Q: What does DFT (r2SCAN) give for Al4CON2 in #121?
A: The elastic constant (C11) is 258 GPa, the elastic constant (C12) is 157 GPa, the elastic constant (C13) is 142 GPa, the elastic constant (C33) is 294 GPa, the elastic constant (C44) is 162 GPa and the elastic constant (C66) is 172 GPa.